compound	system	functional	remark	electronic dielectric constant along a	high-frequency dielectric constant along b	optical dielectric constant along the c axis
anatase cell of 8 TiO2 units with 4 Sc and 4 Sb occupying Ti positions	space group I-4m2, lowest-energy configuration sampled, fully relaxed at zero pressure, a ≤ b in the parent anatase frame	DFT (PBEsol)	the same calculation in PBEsol on the r2SCAN+rVV10 structure missed its lab check	4.21	4.21	4.13
Ga-doped rutile TiO2 with 2 Ga replacing Ti and 1 O vacancy per 8 formula units	+2% biaxially strained (110) film, most favorable arrangement found, P1 structure, a ≤ b in the ideal rutile setting	DFT (LDA)	the same calculation in PBEsol on the r2SCAN+rVV10 structure missed its lab check; for one orientation of the dopants	5.81	6.02	6.95
anatase TiO2	(101) film at -2% biaxial strain, space group C2/m, the ideal anatase cell's axes	DFT (LDA)	the same calculation in PBEsol on the r2SCAN+rVV10 structure missed its lab check	6.67	7.06	6.21
TiO2 (rutile phase, 8-f.u. supercell, 2 Ti replaced with Ce)	stress-free P1 structure, single quasirandom configuration, undistorted rutile axes chosen so that a ≤ b	PBEsol on r²SCAN+rVV10 geometries	this method missed its lab check; the rutile cell is partly reconstructed	6.84	6.84	8.15
rutile cell of 8 TiO2 formula units with 1 O replaced with N and 1 H inserted interstitially	most stable ordering identified (Cm), optimized at zero stress, undistorted rutile axes labeled so that a ≤ b	DFT (PBEsol)	the same calculation in PBEsol on the r2SCAN+rVV10 structure missed its lab check; its symmetry isn't settled	7.31	7.41	8.74
TiO2 (rutile phase, 8-f.u. supercell, 1 Ti replaced with Hf)	commensurately strained (101) thin film on SnO2, film space group P1, in the ideal rutile frame	r²SCAN+rVV10	not checked against measurements; for one orientation of the dopants; from finite fields, so perhaps 2-3% low	5.50	5.46	6.89
(111)-oriented SrTiO3/CaHfO3 perovskite superlattice	3 and 1 cation planes in turn, stress-free, space group R3, pseudocubic axes a ≤ b ≤ c	PBEsol on r²SCAN+rVV10 geometries	this method missed its lab check	5.60	5.60	5.61
perovskite compound SrSnO3	biaxially strained (110) film, ε = 0%, Pnma structure, pseudocubic axes a_pc ≤ b_pc	PBEsol on r²SCAN+rVV10 geometries	this method missed its lab check; functionals give different space groups	4.43	4.44	4.44
(Sc, F) co-doped anatase TiO2 (1 Sc_Ti + 1 F_O in 8 f.u.)	lowest arrangement found, stress-free, space group Cmm2, the ideal anatase cell's axes a ≤ b	PBEsol on r²SCAN+rVV10 geometries	this method missed its lab check	5.91	6.37	5.77
anatase TiO2 with 2 Mg for Ti and 2 O vacancies in 8 formula units	lowest arrangement found, stress-free, space group P21, the ideal anatase cell's axes a ≤ b	DFT (LDA)	the same calculation in PBEsol on the r2SCAN+rVV10 structure missed its lab check; the anatase cell is probably only metastable; the anatase cell is partly reconstructed	4.89	4.88	5.10
rutile-phase TiO2 containing 2 Al and 1 Mo in place of Ti atoms per 8 formula units	most stable arrangement identified, unstressed, Imm2 (No. 44), ideal rutile frame with a ≤ b	DFT (LDA)	the same calculation in PBEsol on the r2SCAN+rVV10 structure missed its lab check	6.25	6.25	7.09
perovskite compound BaZrO3	film orientation: (001), biaxial strain: -3%, SG: I4/mcm, axes: pseudocubic, a ≤ b	PBEsol on r²SCAN+rVV10 geometries	this method missed its lab check	4.95	4.96	4.98
Ruddlesden-Popper Sr2TiO4 with 1 K_Sr + 1 Ta_Ti in a supercell of 4 formula units	lowest arrangement found, stress-free, space group Pmm2, the ideal Ruddlesden-Popper cell's axes a ≤ b	DFT (LDA)	the same calculation in PBEsol on the r2SCAN+rVV10 structure missed its lab check	4.91	4.91	4.65
anatase TiO2 with 2 Al for Ti and 1 O vacancy in 8 formula units	lowest arrangement found, (001) film at 0% biaxial strain, space group P-1, the ideal anatase cell's axes a ≤ b	DFT (PBEsol)	the same calculation in PBEsol on the r2SCAN+rVV10 structure missed its lab check; the anatase cell is partly reconstructed	5.44	5.44	5.52
(Y, Cl) co-doped anatase TiO2 (2 Y_Ti + 2 Cl_O in 8 f.u.)	space group P-1, lowest-energy configuration sampled, fully relaxed at zero pressure, a ≤ b in the parent anatase frame	DFT (LDA)	the same calculation in PBEsol on the r2SCAN+rVV10 structure missed its lab check; functionals give different forms of the anatase cell	5.66	5.24	5.18
TiO2 (rutile phase, 8-f.u. supercell, 1 Ti replaced with Sn)	commensurately strained (101) thin film on MoO2, film space group P1, in the ideal rutile frame	PBEsol on r²SCAN+rVV10 geometries	this method missed its lab check; for one orientation of the dopants	6.06	6.29	7.82
anatase cell of 16 TiO2 units with 1 of its titanium atoms replaced by zirconium	sp. gr. P-4m2, zero applied stress, in the ideal anatase basis with b ≥ a	PBEsol on r²SCAN+rVV10 geometries	this method missed its lab check	6.71	6.71	6.12
(Pb, F) co-doped anatase TiO2 (1 Pb_Ti + 2 F_O in 8 f.u.)	space group P-42m, lowest-energy configuration sampled, fully relaxed at zero pressure, a ≤ b in the parent anatase frame	PBEsol on r²SCAN+rVV10 geometries	this method missed its lab check	5.87	5.87	5.82
Mg-doped rutile TiO2 with 1 Mg replacing Ti and 1 O vacancy per 16 formula units	most stable ordering identified (Cm), optimized at zero stress, undistorted rutile axes labeled so that a ≤ b	PBEsol on r²SCAN+rVV10 geometries	this method missed its lab check	6.63	6.63	7.93
rutile TiO2/ZrO2 (001) superlattice	7 and 1 cation planes in turn, stress-free, space group Pmna, the ideal rutile cell's axes a ≤ b	DFT (LDA)	the same calculation in PBEsol on the r2SCAN+rVV10 structure missed its lab check; one mode may be slightly unstable	6.93	6.93	8.17
Sr-site-substituted SrTiO3 in the perovskite structure (4 Ba per 8 f.u.)	one quasi-random cell, (001) film at +1% biaxial strain, space group Ama2, pseudocubic axes a ≤ b	PBEsol on r²SCAN+rVV10 geometries	this method missed its lab check; for one orientation of the dopants	5.83	5.83	6.27
perovskite compound YScO3	Pnma structure fully optimized at 0 GPa, pseudocubic axes chosen so that a ≤ b ≤ c	PBEsol on r²SCAN+rVV10 geometries	this method missed its lab check	4.85	4.85	4.60
anatase cell of 8 TiO2 units with 1 Ga and 1 Ta occupying Ti positions	space group P-42m, lowest-energy configuration sampled, fully relaxed at zero pressure, a ≤ b in the parent anatase frame	PBEsol on r²SCAN+rVV10 geometries	this method missed its lab check	6.27	6.27	5.77
rutile TiO2/SiO2 (100) superlattice	2 and 2 cation planes in turn, stress-free, space group Pmn21, the ideal rutile cell's axes	PBEsol on r²SCAN+rVV10 geometries	this method missed its lab check	5.06	5.13	6.56
perovskite SrTiO3 with 1 Ba for Sr in 4 formula units	(111) film at 0% biaxial strain, space group Pm, pseudocubic axes a ≤ b ≤ c	DFT (PBEsol)	the same calculation in PBEsol on the r2SCAN+rVV10 structure missed its lab check; for one orientation of the dopants	6.17	6.09	6.09
Bi-doped anatase TiO2 with 2 Bi substituting for Ti and 1 oxygen vacancy per 16 formula units	space group P-1, lowest-energy configuration sampled, fully relaxed at zero pressure, a ≤ b in the parent anatase frame	PBEsol on r²SCAN+rVV10 geometries	this method missed its lab check; the anatase cell is partly reconstructed	6.35	6.61	6.09
rutile TiO2/ZrO2 (110) superlattice	1 and 1 cation planes in turn, stress-free, space group Pc, the ideal rutile cell's axes a ≤ b	DFT (PBEsol)	the same calculation in PBEsol on the r2SCAN+rVV10 structure missed its lab check	5.56	5.56	6.36
perovskite SrHfO3 with 2 Al for Hf and 1 O vacancy in 8 formula units	lowest arrangement found, stress-free, space group Amm2, pseudocubic axes a ≤ b ≤ c	DFT (LDA)	the same calculation in PBEsol on the r2SCAN+rVV10 structure missed its lab check	4.29	4.29	4.28
perovskite compound LaLuO3	Pnma structure fully optimized at 0 GPa, pseudocubic axes chosen so that a ≤ b ≤ c	DFT (LDA)	the same calculation in PBEsol on the r2SCAN+rVV10 structure missed its lab check	4.52	4.73	4.73
anatase TiO2 with 1 Zn for Ti and 2 F for O in 8 formula units	lowest arrangement found, stress-free, space group P-42m, the ideal anatase cell's axes a ≤ b	DFT (PBEsol)	the same calculation in PBEsol on the r2SCAN+rVV10 structure missed its lab check	5.88	5.88	5.83
perovskite compound BaTiO3	film orientation: (001), biaxial strain: 0%, SG: R3m, axes: pseudocubic, a ≤ b	PBEsol on r²SCAN+rVV10 geometries	this method missed its lab check	5.93	5.93	5.94
perovskite-type SrTiO3 co-doped on the O sublattice with 1 N and 1 F per 4 formula units	most stable configuration found, fully relaxed, P1 symmetry, pseudocubic a ≤ b ≤ c	DFT (PBEsol)	the same calculation in PBEsol on the r2SCAN+rVV10 structure missed its lab check; functionals give different space groups	6.03	6.06	6.03